DFT results

crystal & space group & functional & result \\
\hline
GeTiO4 & Cc & r2SCAN meta-GGA & V/N 20.3 Å³/atom \\
BaTa2S6 & P-31m & HSE12s & V/N 26.4 Å³/atom \\
Lu₄N₂Te₂Se & #12 & vdW-DF-C09 & electron effective mass m* 0.45 mₑ \\
Pt₅Rh & #12 & r2SCAN meta-GGA & heat of formation -0.01 eV per atom \\